First-principles data

1. Hf2Ta2WC5 (R-3m), neutral W vacancy, 40-atom cell, from the pure elements: r2SCAN meta-GGA formation energy 1.49 eV
2. YZn2Ga2 (I4/mmm, tetragonal), (100) surface, 8.1 Å slab: vdW-DF3-opt2 (remark: doubtful: it includes the strain energy of another functional's geometry) surface energy 1.15 J/m²
3. Mn3Ge (P63/mmc, hexagonal), Ga_Ge center, dopant: Ga, 25%: DFT (PBEsol) lattice constant a 5.079 Å, lattice constant c 4.102 Å, mean distance from the doped site to its 12 nearest neighbours 2.547 Å, change in volume per atom -0.352 %
4. RbWCl6 (R-3m), Ta substituting for W, 1 in 4: HSE06 hybrid DFT (remark: doubtful: the cells may be in different spin or electronic states, so their differences needn't come from the stated change) density of states within about 0.4 eV of the Fermi level 0.346 states/eV per atom
5. Ir2Ni (Pnma, orthorhombic), (001) surface, 15.8 Å slab: r2SCAN meta-GGA mean distance to the nearest neighbour 2.560 Å, distance between the film's outermost nuclei 14.26 Å, shortest distance between two atoms 2.491 Å
6. ScTaGa (P4/nmm): MS1 density of states within about 0.4 eV of the Fermi level 0.631 states/eV per atom
7. Mo2Ga2C (P63/mmc, hexagonal): DFT (PBEsol) formation energy -0.20 eV per atom
8. LaIr2CoAl4 (R-3m, rhombohedral), neutral V_Al center (13-fold site), 32-atom simulation cell, with respect to the elemental phases: HSE06 hybrid DFT (remark: doubtful: it includes the strain energy of another functional's geometry) formation energy 4.07 eV
9. Al4NP3 (Amm2, orthorhombic), Zn_Al center (next to 4 P), substitution level 1/24: SOGGA calculated gap between filled and empty levels 0.000 eV
10. CaMgSe2 (Amm2, orthorhombic): r2SCAN meta-GGA volume 28.2 Å³ per atom
11. CuZn3Ga (Cmcm, orthorhombic), (010) surface, 23.0 Å slab: DFT (PBEsol) density of states within about 0.2 eV of the Fermi level 0.271 states/eV per atom
12. Pb2Sn2S3Se (R-3m, rhombohedral): DFT (PBEsol) formation energy -0.51 eV per atom
13. Hf4ZrCN4 (I4mm), O substituting for N (site 1 of 4), 1 in 20: r²SCAN+D3(BJ)-ATM density of states within about 0.4 eV of the Fermi level 0.260 states/eV per atom
14. PtPd2Cu (Cmcm), (110) surface, 10.8 Å film: HSE12s work function 5.00 eV
15. Sc2InN3 (P4/nmm, tetragonal): SevenNet-0 (machine-learned potential) volume 12.0 Å³ per atom
16. AmOCl (P4/nmm, tetragonal), neutral Cu_i center, 24-atom simulation cell, with respect to the elemental phases: DFT (PBEsol) (remark: doubtful) formation energy 1.77 eV
17. VMoMnFeAl (R3m, rhombohedral), In_Al center, substitution level 1/7: HSE06 hybrid DFT density of states within about 0.4 eV of the Fermi level 0.372 states/eV per atom
18. Mg3Y3IrAgCu (P3, trigonal), neutral C_i center, simulation box of 27 atoms: DFT (PBEsol) density of states within about 0.4 eV of the Fermi level 0.678 states/eV per atom
19. Fe2O3 (R-3c), (10-11) surface, 5.8 Å film: r2SCAN meta-GGA (remark: doubtful) work function 5.31 eV [measured: Fe2O3 (γ, spinel type, Fd-3m): work function 3.9 eV]
20. Nb2Co2SiGe (P-4m2, tetragonal): DFT (PBEsol) volume 14.7 Å³ per atom
21. Ti2WC2 (R3m, rhombohedral), Mo_W center, dopant: Mo, 25%: HSE06 hybrid DFT density of states within about 0.4 eV of the Fermi level 0.185 states/eV per atom
22. Mn6Fe6CoNi2 (Cm, monoclinic): DFT (PBEsol) (remark: doubtful) density 9.132 g/cm³, mean distance to the nearest neighbour 2.386 Å, lattice constant a 4.209 Å, lattice constant b 7.286 Å, lattice constant c 10.07 Å, β of the conventional cell 98.07 °
23. MgPb4S4Se (Imm2, orthorhombic), (100) surface, 8.1 Å slab: HSE06 hybrid DFT (remark: doubtful: it includes the strain energy of another functional's geometry) surface energy 0.33 J/m²
24. Rb2P3 (Fmmm, orthorhombic), neutral F_i center, 30-atom supercell, P-rich conditions: DFT (PBEsol) formation energy -3.05 eV